DFT results

HSE06 run on free-standing 2H-WSe2 monolayer with Te at the Se site (remark: not checked against measurements) finished: formation enthalpy of the neutral defect relative to solid Te and solid Se = 0.85 eV
rev-vdW-DF2 run on V-for-Mo substitution in 2% biaxially tensile-strained freestanding monolayer 2H-MoS2 (remark: not checked against measurements) finished: zero-charge formation energy from bcc V and bcc Mo metals = 0.19 eV
HSE06 run on free-standing 2H-WS2 monolayer with Pd at the W site (remark: a hybrid suits the metal reservoir poorly; not checked against measurements) finished: E_form (neutral, vs. fcc Pd and bcc W) = 5.14 eV